Calculated properties

monoclinic NbFe$_2$Te$_3$ [P2$_1$/m], nanosheet, 1-layer | r2SCAN+rVV10 | magnetic moment 0.79 μB/atom
Mn2CoO6 [C2/m] | PBEsol+DMFT (remark: not the ground state) | largest lasting moment of a d shell in the paramagnet 2.927 μB | largest instantaneous moment of a d shell 3.141 μB
tetragonal RhNi$_2$Al$_3$ (101) [P4/mmm], thickness t = 13.8 Å | DFT-LDA | density of states within about 0.2 eV of the Fermi level 0.444 states/eV per atom
tetragonal La$_9$Ga$_4$ (101) [I4/m], thickness t = 9.3 Å | HSE06 hybrid DFT | density of states within about 0.2 eV of the Fermi level 0.856 states/eV per atom
rhombohedral CaSb (11-20) [R3m], thickness t = 4.8 Å | HSE06 hybrid DFT | ionization potential 4.06 eV
trigonal Lu$_2$CAt$_2$ [P-3m1], nanosheet, 3 monolayers | rev-vdW-DF2 | work function 4.21 eV
orthorhombic TaNb$_2$Ru$_5$ (100) [Pbam], thickness t = 10.8 Å | r2SCAN meta-GGA | surface energy 2.98 J/m2
LaBi$_3$, (100) thin film, approximately 9 Å in thickness, {110}-oriented in the parent tetragonal frame, lead in place of the outermost bismuth | DFT-LDA | work function 3.79 eV
NbAlC [P4/nmm], neutral C vacancy, 48-atom cell, from the pure elements | r2SCAN meta-GGA (remark: doubtful) | formation energy 0.19 eV
pyrite-type SiN$_2$, $\mathrm{Ru_{Si}}$ defect, sublattice concentration 1/16 | PBEsol+U | calculated widest gap near the Fermi level 3.308 eV | calculated gap between filled and empty levels 0.000 eV
orthorhombic Ti$_2$RuNiGe$_2$ [Pmn2$_1$], $\mathrm{In_{Ge}}$ defect (next to 1 Ni, 3 Ru and 5 Ti), sublattice concentration 1/8 | HSE06 hybrid DFT | substitution energy 2.29 eV
tetragonal strontium oxyorthosilicate (Sr$_3$SiO$_5$) [P4/ncc], $\mathrm{H_{O}}$ defect (5-fold site), sublattice concentration 1/20 | r2SCAN+D3(BJ)-ATM | net spin moment of the cell 1 μB | largest spin moment on one atom 0.064 μB
rhombohedral rubidium calcium trichloride (RbCaCl$_3$) [R3c], (11-20) slab, thickness t = 7.5 Å | HSE06 hybrid DFT | mean distance to the nearest neighbour 2.773 Å | distance between the film's outermost nuclei 6.576 Å | shortest distance between two atoms 2.602 Å
trigonal Nb$_2$WAlC$_2$ [P3m1], neutral $\mathrm{V_{W}}$ defect (6-fold site), 48-atom supercell, referenced to the pure elements | vdW-DF-C09 (remark: doubtful: it includes the strain energy of another functional's geometry) | formation energy 2.12 eV
pyrochlore calcium pyroantimonate, neutral $\mathrm{V_{Sb}}$ defect, 44-atom supercell | TPSS | net spin moment of the cell 5 μB | largest spin moment on one atom 0.443 μB
NaCl-type indium(II) selenide | rSCAN | density of states within about 0.4 eV of the Fermi level 0.424 states/eV per atom
rhombohedral Co$_3$AgCu$_3$ (11-20) [R3m], thickness t = 3.8 Å | DFT-LDA (remark: doubtful) | spin polarisation near the Fermi level -65.63 %
monoclinic TiZr$_4$In [P2/m] | PET-OMat-S (machine-learned potential) | bulk modulus 82 GPa
monoclinic MgCd$_2$STe$_2$ (010) [Cm], thickness t = 8.8 Å | HSE06 hybrid DFT | surface energy 0.28 J/m2
LaIrGeN, (100) thin film, roughly 10 angstroms thick, using the ordered phase's crystallographic axes, outermost iridium atoms replaced by ruthenium | r2SCAN meta-GGA | density of states within about 0.2 eV of the Fermi level 0.390 states/eV per atom
triclinic Y$_2$Mg$_3$SiGe [P-1] | r2SCAN meta-GGA | volume 22.3 Å³/atom
orthorhombic MoCo$_5$Pt$_6$ (001) [Immm], thickness t = 5.7 Å | EAM (force field) | surface energy 2.41 J/m2
monoclinic Mo$_4$Te$_5$S$_3$ [Cm] | vdW-DF-cx (remark: doubtful: it includes the strain energy of another functional's geometry) | energy of mixing from MoS2 and MoTe2 in the R3m structure 27.19 meV/atom
tetragonal Ag$_8$Ga [I4/mmm], neutral $\mathrm{V_{Ag}}$ defect (next to 10 Ag and 2 Ga), 27-atom host supercell, Ga-rich regime | r2SCAN-L (remark: doubtful: it includes the strain energy of another functional's geometry) | formation energy 0.51 eV